Computed values

DFT (r2SCAN) run on TiFe₅Si₂(100) slab [P4/mmm, No. 123] finished: specific surface energy = 2.25 J/m2
DFT (r2SCAN) run on La2Sc3O7 [C2/m], (31-1) surface finished: specific surface energy = 0.96 J/m2